Simulation summary

rutile TiO2 [P42/mnm] by PBE+U (remark: doubtful: it includes the strain energy of another functional's geometry) -> ΔE relative to P6422 -48.69 meV per atom
high quartz (SiO$_{2}$) by MACE-MPA-0 (machine-learned potential) -> ΔE relative to P6422 0.00 meV per atom